Simulation summary

r2SCAN meta-GGA run on CaNi2Al3 (space group P6/mmm, No. 191) finished: net magnetic moment μ = 0.0 μ_B/atom
r2SCAN meta-GGA run on Ba3Ta3O10 (space group C2/m, No. 12), no spin finished: density = 7.75 g/cc, cohesive energy = 6.87 eV/atom, N(E_F) = 0.206 per eV per atom
r2SCAN meta-GGA run on Na3Er2IrS6 (space group C2/m, No. 12) finished: density = 5.31 g/cc, energy relative to competing phases = 78 meV per atom
r²SCAN+rVV10 run on MgAlAsTe (space group Pca2_1, No. 29) finished: compression modulus = 54 GPa
r2SCAN meta-GGA run on Ca17HgSb6(BO3)6(10-12) surface (space group P31m, No. 157) (remark: may be polar) finished: surface formation energy = 0.9 J/m^2
r²SCAN+rVV10 run on LaSCl(0001) surface (space group R-3m, No. 166) finished: E_vac − E_VBM = 6.5 eV
r²SCAN+U run on LiCa3Fe12Ti16O48 (space group Fmm2, No. 42) finished: density = 4.64 g/cc, energy relative to competing phases = 44 meV per atom
HSE06 hybrid DFT run on NaAg2Mg2Ga3S8 (space group P-4, No. 81) finished: net magnetic moment μ = 0.0 μ_B/atom
DD-r²SCANH run on Si12C11 (space group C222, No. 21) finished: computed band-gap energy = 1.9 eV
the study of a defect (r²SCAN, against HSE06's band edges) run on LiAgGa2O4 (space group P-3m1, No. 164), Mg dopant on a Ga site (Mg_Ga) finished: ΔE_f of the defect at midgap under optimal growth conditions for its formation = 0.17 eV
r2SCAN meta-GGA run on Ir5ZnAl3Si (space group C2/m, No. 12), H at an interstitial site (H_i) finished: net spin moment change of the simulation cell after inserting one hydrogen atom = 0.00 μB
HSE06 hybrid DFT run on WN2 (space group P6422) finished: net magnetic moment μ = 0.0 μ_B/atom
r2SCAN meta-GGA run on PtZr4C2Cl3 (space group R-3m, No. 166) finished: density = 6.12 g/cc, energy relative to competing phases = 184 meV per atom, cohesive energy = 6.15 eV/atom, N(E_F) = 0.25 per eV per atom
r²SCAN+rVV10 run on Sc4Bi3Te (space group Cmmm, No. 65) finished: density = 7.36 g/cc, energy relative to competing phases = 13 meV per atom, cohesive energy = 4.36 eV/atom, N(E_F) = 0.31 per eV per atom
r2SCAN meta-GGA run on Ti6Ga2O (space group Fm-3m) finished: volume per atom = 15 A^3/atom
r²SCAN+rVV10 run on Rb2MgSiTe2Se2 (space group P21212) finished: density = 4.23 g/cc, energy relative to competing phases = 23 meV per atom, cohesive energy = 3.38 eV/atom
the study of doping limits (r²SCAN, against HSE06's band edges) run on RbYTeSe (space group R3m, No. 160) finished: VBM-referenced Fermi energy at the hole-doping limit = -0.39 eV, upper limit of the Fermi level under n-type doping, measured down from the CBM = -0.70 eV, larger of the n-type and p-type doping limits = -0.39 eV
r2SCAN meta-GGA run on Mn3Rh4PdAgIn3 (space group P4/nmm, No. 129) finished: computed band-gap energy = 0.0 eV
r2SCAN meta-GGA run on LaNiSi (space group I41md), (103) surface, no spin finished: surface formation energy = 1.3 J/m^2
r2SCAN meta-GGA run on Fe3Ni20B6 (space group Fm-3m, No. 225) finished: compression modulus = 242 GPa
r²SCAN+rVV10 run on Sr3PbSe4 (space group Cmmm) finished: formation energy = -1.9 eV/atom
r²SCANh run on Cu18In9Ga8IrO36 (space group P-3m1) finished: net magnetic moment μ = 0.0 μ_B/atom
r2SCAN meta-GGA run on La3TaN4 (space group C2/m, No. 12) finished: density = 8.67 g/cc, energy relative to competing phases = 88 meV per atom, cohesive energy = 6.30 eV/atom, N(E_F) = 0.27 per eV per atom
r²SCAN+U with independent particles and HSE06's gap, at long wavelengths run on Li2Ni23O24 (space group P2/m, No. 10), gap: HSE06, wavelength: 589, thickness: 500 finished: index of refraction n(λ → ∞) at the independent-particle level = 2.16, Δn(ω→0) in the IPA = 0.012
r2SCAN meta-GGA run on Cu2IrO5 (space group C2/c, No. 15) finished: formation energy = -0.7 eV/atom
r2SCAN meta-GGA run on Ta2VN5 (space group Cmcm, No. 63) finished: formation energy = -1.0 eV/atom
r2SCAN meta-GGA run on Ag2Nb7O19 (space group C2, No. 5) finished: density = 5.69 g/cc, energy relative to competing phases = 35 meV per atom, cohesive energy = 6.26 eV/atom
DD-r²SCANH with spin-orbit coupling run on TeF6 (space group R-3) finished: computed band-gap energy = 11.6 eV
r²SCAN+U+rVV10 run on Cu(NO3)2 (space group P4_12_12, No. 92) (remark: the magnetic order is undecided) finished: maximum local moment m_max = 0.70 μB, magnetisation μ_0M = 0.11 T, FM stabilisation energy against the most favourable competing order = 0.0 meV per magnetic atom
r2SCAN meta-GGA run on gurimite (Ba3V2O8) finished: static dielectric constant ε_0 = 19; vs observed: static permittivity = 13 (ceramic, at microwave frequency)
r2SCAN meta-GGA run on Be31GeTe32 (space group P-43m, No. 215) finished: density = 4.98 g/cc, energy relative to competing phases = 26 meV per atom, cohesive energy = 3.46 eV/atom
r2SCAN meta-GGA run on ordered Ge0.5Si0.5 (space group P-6m2, No. 187) finished: compression modulus = 84 GPa